{"formula": "MoOCl3 adsorbed on Cl-precovered Mo(110) with 5.3 Cl atoms per nm²", "case": "lateral cell area: 1.12 nm²", "xc": "RPBE//rev-vdW-DF2", "remark": "the same calculation in rev-vdW-DF2 missed its lab check on clean surfaces; the layer rearranges into a higher form than its reference, and a lower one may exist; it may split as it lands", "chemisorption or physisorption energy (negative if bound) [eV]": -1.33}
{"formula": "amorphous Si3N4 with 4.3 NH2 and 4.3 NH per nm²", "case": "reaction NH2* + AcOH → OAc* + NH3 (AcOH = acetic acid), 1.16 nm² cell, gas at 10 Pa", "xc": "transition-state theory on rev-vdW-DF2//r2SCAN+rVV10", "remark": "this method missed its lab check on sticking probabilities; an unconfirmed saddle; its edge-sharing tetrahedra may be unusually reactive; one patch of a glass that a learned potential made; the slab has a lower form; with estimated vibrations", "log10 of the net rate per site in s⁻¹ at 150 °C, ignoring competing reactions": -0.1, "log10 of the net rate per site in s⁻¹ at 250 °C, ignoring competing reactions": -0.2, "log10 of the net rate per site in s⁻¹ at 350 °C, ignoring competing reactions": -0.3, "log10 of the net rate per site in s⁻¹ at 450 °C, ignoring competing reactions": -0.3}
{"formula": "clean (001) face of TiSi2 in the C54 structure", "case": "O atom (in ClMoO2; bonded to Mo, and to Ti of the surface) of reacted MoO2Cl2 (split into ClMoO2 (on Si and Ti) and Cl (on Ti)), adsorbate coverage of 0.64 per nm²", "xc": "r2SCAN+rVV10", "remark": "the thin slab distorts; the surface is metastable, as it has a lower form; other products may be lower", "interatomic distance between bonded O and Mo atoms [Å]": 1.85, "oxygen–titanium bond distance to the surface [Å]": 1.90, "height relative to the topmost heavy atom of the surface before adsorption [Å]": 2.0}
{"formula": "pristine (0001) facet of α-phase Al2O3", "case": "C atom (bonded to 3 H and Si; C-Si 1.86 Å) of intact adsorbed SiMe3(OMe), adsorbate coverage of 0.73 per nm²", "xc": "HSE06 ΔSCF on r2SCAN+rVV10 geometries", "remark": "its lab check passed, but had no case like this; at best metastable, as a reacted form is lower", "C 1s XPS binding energy referred to the vacuum level of the surface before adsorption and calibrated to a single measured peak [eV]": 290.22}
{"formula": "beta-Ga2O3", "case": "N_O, 3-fold O site (bonded to 2 tetrahedral Ga), q = -1, without phonon–carrier scattering, defect density 1e20 cm⁻³, within the RTA at 300 K", "xc": "PBEsol (partly with r2SCAN force constants) + T-matrix and Boltzmann transport", "remark": "the same calculation in r2SCAN missed its lab check on dopants that give free carriers; the defect's scattering is probably a little low", "phonon frequency f_50 at 50% of the accumulated κ_ph [THz]": 2.2, "phonon mean-free-path threshold below which 50% of heat conduction occurs [nm]": 75}
{"formula": "monoclinic ZrO2", "case": "Cu_Zr, charge +1, spin 1, about C1 symmetry, nucleus: O with 2 Zr at 2.07 to 2.10 Å and 1 O at 2.30 Å, 2.72 Å from the atom with the most spin", "xc": "HSE06", "remark": "a lower, rearranged state exists", "principal component of A(¹⁷O) with the smallest absolute value [MHz]": 33.8, "¹⁷O principal hyperfine coupling constant (middle by magnitude) [MHz]": 35.0, "oxygen-17 hyperfine interaction tensor eigenvalue farthest from zero [MHz]": -138, "core correction A_1c to the ¹⁷O Fermi-contact hyperfine coupling [MHz]": 49.8}
{"formula": "otherwise hydrogen-covered silicon (110) face", "case": "band of the torsion of SiH bonded to Si (mixed with the wag of H bonded to two Si; one mode per cell) at the reacting site after the step Si2H5* → SiH* + SiH4(g) (at two bonded surface atoms (Si-Si2H5 and Si-H)), A_cell = 1.3 nm²", "xc": "r2SCAN+rVV10", "remark": "not checked against measurements; this method's intensities are noisy on Si and Ge, and weak ones by twofold or more; the product may have lower forms; less sure, as it couples to atoms that were held", "per-cell infrared absorption intensity for light polarized normal to the surface [km/mol]": 0.0}
{"formula": "Y-doped tetragonal (P42/nmc) Hf0.5Zr0.5O2 with Y on 6.25% of cation sites and compensating vacancies on 1.56% of O sites", "case": "epitaxially strained to the (001) plane of the polar phase at -2% biaxial strain, in its own lowest-energy orientation, single Hf15Zr15Y2O63 SQS", "xc": "r²SCAN", "remark": "the same calculation in r2SCAN+rVV10 missed its lab check", "orientationally averaged static dielectric constant, clamped cell": 40.3, "static permittivity normal to the film at fixed strain, with its fourfold axis in the film's plane": 51.2, "lowest principal clamped static permittivity ε^S": 20.6, "median principal value of the static relative permittivity tensor, constant strain": 46.6, "largest principal static dielectric constant at fixed strain": 53.7}
{"formula": "theta-TaN", "sg": "P-6m2", "case": "S_Ta", "xc": "RPBE", "remark": "a doubtful electronic state; not checked against measurements", "minimum principal component of the elastic dipole tensor (positive = expansive) [eV]": 2.6, "intermediate eigenvalue of the elastic dipole tensor (positive for lattice expansion) [eV]": 5.8, "largest principal value of the elastic dipole tensor (positive for lattice expansion) [eV]": 5.8}
{"formula": "the aqueous cleavage of the Si-Ge bond of SiH2(GeH3)-GeH3 (a cluster model of SiGe) by H3PO4", "case": "3 further explicit waters, etchant at 1 mol/L, an alternative to the lowest path found, direct path with no adduct", "xc": "r2SCAN-D4/SMD//B3LYP-D4", "remark": "this method missed its lab check; ωB97M-V's barriers for Ge and SiGe are far above those from measured etch rates", "effective activation Gibbs energy at 25 °C (maximum rise above the lowest preceding minimum, reactants included) [kJ mol⁻¹]": 114.1}
{"formula": "V_O–N complex near the a-Al2O3/a-InGa3Zn2O8 interface", "case": "0.3 Å into the a-InGa3Zn2O8 from interface 1", "xc": "HSE06", "remark": "one site in one model; the glass itself may hold the carrier; includes a wider rearrangement of the stack; this method missed its lab check", "+2/0 CTL referenced to the VBM of amorphous InGa3Zn2O8 [eV]": 2.30}
{"formula": "a-InGaZnO4 (low density, 4.75 g/cc)", "case": "Zn atom (neighbours O at 1.85, 1.88 and 1.89 Å; nearest metal Zn at 2.73 Å; 2.55 Å from the defect) at an O vacancy holding two H (charge +1; as H2; the missing O was bonded to 1 Ga and 2 Zn; nearest metals Ga at 1.8 Å, Zn at 2.6 Å, Zn at 2.8 Å, In at 3.1 Å and Ga at 3.7 Å)", "xc": "HSE06 on r2SCAN geometries", "remark": "not checked against measurements; a learned potential made the glass; the structure isn't a minimum in HSE06; the isotropic part lacks core polarization; this form is never the stable one in HSE06", "isotropic value of the ⁶⁷Zn hyperfine A tensor [MHz]": -0.3, "principal ⁶⁷Zn HFCC (smallest in magnitude) [MHz]": -0.7, "zinc-67 principal hyperfine parameter A of intermediate magnitude [MHz]": 2.2, "principal value of A(⁶⁷Zn) with the largest magnitude [MHz]": -2.4}
{"formula": "isolated system of one neutral sulfur atom and one neutral hafnium atom", "case": "most stable electronic state found within the spin-unrestricted approach", "xc": "scalar-relativistic r2SCAN", "net number of unpaired electrons at 0.25 Å": 0.00, "net number of unpaired electrons at 0.3 Å": 0.00, "net number of unpaired electrons at 0.35 Å": 0.00, "net number of unpaired electrons at 0.4 Å": 0.00, "net number of unpaired electrons at 0.45 Å": 2, "net number of unpaired electrons at 0.5 Å": 0.00}
{"formula": "Si substituting for Al at the 180° domain wall on (21-30) in wurtzite AlN", "case": "IDB* wall with kinks 2½ cells apart that move as it steps, under +4% biaxial strain transverse to the polar axis, one defect of charge +1 per 83 Å² of wall", "xc": "r2SCAN+rVV10", "remark": "not checked against measurements; uncorrected for its images' field, which can attract the wall", "trapping energy of the defect at the domain wall, positive if attractive [eV]": 0.070, "absolute energy difference between the two domains [eV]": 0.000}
{"formula": "uncovered W(110) vs. NH2/NH-terminated amorphous Si3N4 (4.3 and 4.3 per nm² respectively)", "case": "initial uptake of dicarbonyl(methylcyclopentadienyl)(nitrosyl)molybdenum after the inhibitor bis(dimethylamino)dimethylsilane (100 Pa; a full layer wherever it stays), gas-phase precursor at a pressure of 10 Pa", "xc": "transition-state theory on optB88-vdW//r2SCAN+rVV10 (no better than guessing on published processes)", "remark": "r2SCAN+rVV10 missed its lab check on sticking probabilities; first steps on ideal surfaces, not a film's selectivity; one patch of a glass that a learned potential made; the slab has a lower form; this approach missed its lab check on selectivity; uptake on W(110) is rough", "log10(R_W(110)/R_Si3N4) for uptake at 150 °C": 8.0, "log10(R_W(110)/R_Si3N4) for uptake at 250 °C": 5.8, "log10(R_W(110)/R_Si3N4) for uptake at 350 °C": 4.3}
{"formula": "near-interface Ge dangling bond with three Ge back-bonds at GeO2/Ge(001)", "case": "1.5 Å into the Ge from interface 2, total charge 0, reaction: Ge• + H2 → Ge-H + H", "xc": "LC-ωPBE", "remark": "one path at one site in one model; the released atom ends up bonded, not free; not checked against measurements", "backward barrier [eV]": 0.36}
{"formula": "reaction of HCl with Ti(OH)2F–OTi(OH)3 (model compound for TiO2) that cleaves the Ti–O linkage in aqueous solution", "case": "extra explicit H2O: 3, etchant: 1 mol/L, preassociated, pathway: metal binds incoming ligand first", "xc": "ωB97M-V/C-PCM//B3LYP-D4", "remark": "this method missed its lab check; includes the metal's uptake of water; the metal may hold too few waters; forms with a further bridge, which can be much lower, were left out", "ΔG_RC relative to isolated reactants (T = 25 °C) [kJ mol⁻¹]": -24.0, "G(TS1) − G(separated reactants) for Ti–Cl formation at 25 °C [kJ mol⁻¹]": 4.7, "Gibbs free energy of the first intermediate (bond intact, new non-water ligand on the metal) relative to the separated reactants at 25 °C [kJ mol⁻¹]": -24.2, "ΔG of TS2 vs. separated reactants (H transfer, 25 °C) [kJ mol⁻¹]": 1.4, "ΔG of the second intermediate vs. separated reactants (bond intact, new ligand other than H2O on the metal, 25 °C) [kJ mol⁻¹]": -1.3, "ΔG(TS3, Ti–O cleavage) vs. separated reactants at 25 °C [kJ mol⁻¹]": 6.1}
{"formula": "monoclinic HfO2", "sg": "P21/c", "case": "Co_i, charge +2, spin 1/2, about Ci symmetry, nucleus: O with 4 Hf at 2.16 to 2.27 Å, 2.61 Å from the atom with the most spin, mean of 2 alike", "xc": "DD-PBE0 on HSE06 geometries", "isotropic hyperfine parameter a for ¹⁷O [MHz]": -16.0, "oxygen-17 anisotropic hyperfine constant b, defined by A∥ = a + 2b [MHz]": -4.40, "e²qQ/h for ¹⁷O [MHz]": 1.20, "spin density integrated over the atom's Voronoi cell [electrons]": 0.025}
{"formula": "isolated system of one neutral carbon atom and one neutral palladium atom", "case": "zero of energy at infinitely separated atoms, lowest electronic state obtained", "xc": "scalar-relativistic r2SCAN", "remark": "not checked against measurements", "V(r = 0.15 Å) [eV]": 9087.8, "V(r = 0.2 Å) [eV]": 5359.3, "V(r = 0.25 Å) [eV]": 3377.4, "V(r = 0.3 Å) [eV]": 2210.1, "V(r = 0.35 Å) [eV]": 1501.2, "V(r = 0.4 Å) [eV]": 1057.8}
{"formula": "a Si dangling bond (backed by two N and one O) near the interface of Si2N2O on Si(001)", "case": "3.4 Å into the amorphous Si2N2O from interface 2, total charge 0, reaction: Si-H + HF → Si-F + H2", "xc": "HISS", "remark": "one path at one site in one model; not checked against measurements", "backward barrier [eV]": 2.45}
{"formula": "the CsCl-type NiAl(110) / 3.4 Cl atoms per nm² / CsCl-type NiAl(110) junction", "case": "listed from the bottom up, close-packed rows parallel", "xc": "r2SCAN + Landauer transport", "remark": "this method missed its lab check on sharp joins of pure metals; an idealized interface; a lower structure may exist", "RA product [fΩ m²]": 0.957, "mean electron reflectivity [%]": 49.6, "G/A (Landauer) [×10¹⁵ S/m²]": 0.5177}
{"formula": "gaseous MoOCl(OiPr)", "case": "name: chloro(isopropoxo)oxomolybdenum", "xc": "binary-encounter-Bethe (BEB) theory on Hartree-Fock orbitals with an ωB97M-V threshold", "remark": "not checked against measurements; Hartree-Fock's electronic state may differ from DFT's", "total ionisation cross section σ_ion for 10 eV electrons [Å²]": 0.0998, "total ionisation cross section σ_ion for 12 eV electrons [Å²]": 0.273, "total ionisation cross section σ_ion for 15 eV electrons [Å²]": 1.42, "total ionisation cross section σ_ion for 20 eV electrons [Å²]": 4.99, "total ionisation cross section σ_ion for 30 eV electrons [Å²]": 10.5, "total ionisation cross section σ_ion for 50 eV electrons [Å²]": 15.5}
{"formula": "dissociation of adsorbed HCl into adsorbed Cl and H on Rh(111) with 7.9 preadsorbed CO per nm²", "case": "lateral cell area: 1.01 nm²", "xc": "optB88-vdW//rev-vdW-DF2", "remark": "not checked against measurements", "energy change of the surface reaction, each species adsorbed on its own [eV]": -0.77}
{"formula": "a-InGaZnO (In:Ga:Zn = 3:1:2)", "case": "Zn atom (neighbours O at 1.94, 1.96, 2.11 and 2.18 Å; H at 1.78 Å; nearest metal Ga at 3.00 Å; 1.77 Å from the defect) at an O vacancy holding one H (charge +1; as H on metal; the missing O was bonded to 2 In, 1 Ga and 1 Zn; nearest metals Zn at 1.8 Å, In at 2.0 Å, In at 2.1 Å, Ga at 2.8 Å and Ga at 3.5 Å)", "xc": "HSE06 ΔSCF on r2SCAN geometries", "remark": "not checked against measurements; a learned potential made the glass; without the cell's charged background, about 0.2 eV higher per unit of positive charge", "Zn 2p XPS binding energy shift vs. the mean over Zn atoms in the defect-free film [eV]": -0.02}